ordered In1.75Al0.25Si2O7 (C2, No. 5)
functional: r2SCANh
atomic volume: 11.6 Å³/atom

Al3Np (Pm-3m, No. 221)
functional: r²SCAN
atomic volume: 19.4 Å³/atom